First-principles data

Within DFT (PBEsol), rhombohedral zinc silicon nitride [R3m] (-2.4% (0001) biaxial strain) is found to have an energy relative to the unstrained cell of 16.23 meV/atom and a mean in-plane stress, positive in tension of -10.51 GPa.